cubic strontium hexafluoroplumbate [Fm-3m] by DFT-PBEsol → mean electron effective mass 0.91 electron masses
half-Heusler HfCoBi [F-43m] by DFT-PBEsol → mean electron effective mass 1.44 electron masses
tetragonal KAgBr$_{2}$ [P4/nmm] by DFT-PBEsol → mean electron effective mass 0.27 electron masses
trigonal Hf$_{2}$CN$_{4}$ [P-3m1] by BEEF-vdW → mean electron effective mass 0.96 electron masses
orthorhombic SrAlGaS$_{4}$ [I222] by DFT-r2SCAN (remark: doubtful) → mean electron effective mass 0.54 electron masses
As2 Bi2 K1 Rb3 Sr4 [Imm2] by DFT-PBEsol → mean electron effective mass 0.18 electron masses
monoclinic MgAg$_{2}$SiSe$_{2}$S$_{2}$ [Pc] by DFT-r2SCAN → mean electron effective mass 0.21 electron masses
K3NaTe2 [P-4m2] by DFT-PBEsol → mean electron effective mass 0.27 electron masses
rhombohedral CsClF$_{6}$ [R-3] by r2SCAN+D3(BJ)-ATM (remark: doubtful) → mean electron effective mass 3.14 electron masses
tetragonal Cs$_{2}$TaOI$_{4}$Br [I4mm] by r2SCAN+D3(BJ)-ATM → mean electron effective mass 0.91 electron masses
trigonal LaAg$_{2}$InO$_{4}$ [P-3m1] by DFT (LDA) → mean electron effective mass 0.36 electron masses
monoclinic CsNaTeBr$_{4}$Cl$_{2}$ [C2] by HSE12 → mean electron effective mass 1.64 electron masses
rhombohedral magnesium germanium nitride [R-3m] by DFT-PBEsol (remark: doubtful: the gap is so narrow that the bands may be inverted) → mean electron effective mass 0.17 electron masses
tetragonal AgIn$_{2}$PSe$_{2}$ [I-4m2] by mBJ → mean electron effective mass 0.14 electron masses
rhombohedral cesium dibromoiodide [R-3m] by PBEsol+D4 → mean electron effective mass 0.65 electron masses
rhombohedral ZnTlAs$_{3}$O$_{6}$ [R3] by HSE03 → mean electron effective mass 0.74 electron masses
Y2ScInN4 [P4/mmm] by r2SCAN+rVV10 (remark: doubtful: the gap is so narrow that the bands may be inverted) → mean electron effective mass 0.06 electron masses
Cu1 S3 Sn1 Y1 [P2₁/m] by DFT-PBEsol (remark: doubtful) → mean electron effective mass 0.53 electron masses
rhombohedral CsRbPtH$_{2}$ [R3m] by r2SCAN+rVV10 → mean electron effective mass 0.69 electron masses
monoclinic Cs$_{2}$H$_{2}$S [C2/c] by DFT-r2SCAN → mean electron effective mass 0.51 electron masses
PbCd3Zn2Se6 [Cm] by WC → mean electron effective mass 0.26 electron masses
monoclinic BaPbHf$_{2}$O$_{6}$ [Cm] by DFT-PBEsol → mean electron effective mass 0.54 electron masses
orthorhombic Li$_{2}$ZnBr$_{2}$Cl$_{2}$ [Cmm2] by DFT-r2SCAN → mean electron effective mass 0.41 electron masses
YGaCO [R-3m] by DFT-PBEsol → mean electron effective mass 0.53 electron masses
rhombohedral ordered Ga$_{0.8}$Al$_{0.2}$N [R3m] by r2SCAN+D3(BJ) → mean electron effective mass 0.20 electron masses
SnC2N2Te2 [P-1] by r2SCAN+rVV10 (remark: doubtful) → mean electron effective mass 1.04 electron masses
trigonal PbCd$_{2}$SSe$_{2}$ [P-3m1] by TM → mean electron effective mass 0.22 electron masses
monoclinic YSc$_{3}$S$_{6}$ [Cm] by r2SCAN+D3(BJ) (remark: doubtful) → mean electron effective mass 0.66 electron masses
Hg3MgSe4 [R3m] by DFT-HSE06 → mean electron effective mass 0.04 electron masses
orthorhombic K$_{2}$AgI$_{2}$Br [Immm] by DFT-PBEsol → mean electron effective mass 0.30 electron masses
orthorhombic CsLaLuF$_{7}$ [Amm2] by DFT-r2SCAN (remark: doubtful: two programs disagree under PBEsol) → mean electron effective mass 0.74 electron masses
monoclinic K$_{2}$Li$_{2}$SnSe$_{4}$ [C2/m] by DFT-r2SCAN → mean electron effective mass 0.22 electron masses